TPSS predicts that LaRuCrSi2 (#119) has a density of states within about 0.2 eV of the Fermi level of 0.498 states/eV per atom, a spin polarisation near the Fermi level of 11.72 % and a largest spin moment on one atom of 2.466 μB. SCAN predicts that V4MnRu (P4/mmm) has a density of states within about 0.2 eV of the Fermi level of 0.586 states/eV per atom.